{"compound": "Ga2BeThB", "space_group": "I4mm", "system": "element: B", "method": "PET-MAD, harmonic, on a structure that the potential relaxed and DFT didn't", "one-dimensional root-mean-square displacement of boron at 298 K (MLIP) [Å]": 0.098}